Computed values

Task: estimate the PET-OMAD-S (machine-learned potential) result for Ca2O4SnZn [P2/m] (at 16 GPa).
Answer: V/N 11.9 Å3/atom